Task: estimate the r2SCAN meta-GGA result for NiZrSe2 (P2/m).
Answer: Ni–Se nearest-neighbor distance 2.29 Å and Zr–Se nearest-neighbor distance 2.66 Å

Q: What does r2SCAN meta-GGA give for Rb2AgEuF6 (P-1)?
A: The Eu–F nearest-neighbor distance is 2.23 Å, the Ag–F nearest-neighbor distance is 2.40 Å and the Rb–F nearest-neighbor distance is 2.81 Å.

Q: What does r2SCAN+rVV10 give for C8H7N3S2 (P2_12_12_1)?
A: The H–N nearest-neighbor distance is 1.01 Å, the C–H nearest-neighbor distance is 1.08 Å, the C–N nearest-neighbor distance is 1.35 Å, the NN C–C separation is 1.37 Å and the C–S nearest-neighbor distance is 1.67 Å.

Q: What does r2SCAN meta-GGA give for Mn6GeSi (P4/mmm)?
A: The NN Mn–Mn separation is 2.55 Å, the Mn–Si nearest-neighbor distance is 2.55 Å and the Mn–Ge nearest-neighbor distance is 2.62 Å.

Task: estimate the r2SCAN+rVV10 result for CuAlSe2 (P4_2/m).
Answer: Cu–Se nearest-neighbor distance 2.26 Å and Al–Se nearest-neighbor distance 2.42 Å

Task: estimate the r2SCAN meta-GGA result for Ba2Si (P-62m).
Answer: Ba–Si nearest-neighbor distance 3.27 Å

Q: What does r2SCAN+U give for LiFeF3 (P21/m)?
A: The Li–F nearest-neighbor distance is 1.90 Å and the Fe–F nearest-neighbor distance is 2.00 Å.

Task: estimate the r2SCAN meta-GGA result for ScMg2Cu (I4/mmm).
Answer: Sc–Cu nearest-neighbor distance 2.71 Å, Mg–Cu nearest-neighbor distance 2.76 Å and NN Mg–Mg separation 3.16 Å

Q: What does r2SCAN meta-GGA give for InVSe2 (P-6m2)?
A: The V–Se nearest-neighbor distance is 2.49 Å and the In–Se nearest-neighbor distance is 3.03 Å.

Task: estimate the r2SCAN meta-GGA result for NaInAs2O7 (C2/c).
Answer: As–O nearest-neighbor distance 1.66 Å, In–O nearest-neighbor distance 2.13 Å and Na–O nearest-neighbor distance 2.34 Å

Task: estimate the r2SCAN meta-GGA result for Fr3Mg2H7 (I4/mmm).
Answer: Mg–H nearest-neighbor distance 1.92 Å and Fr–H nearest-neighbor distance 3.07 Å

Task: estimate the r2SCAN meta-GGA result for Ag2Au4Al (Cmmm).
Answer: Au–Al nearest-neighbor distance 2.69 Å, NN Ag–Ag separation 2.80 Å and Ag–Au nearest-neighbor distance 2.90 Å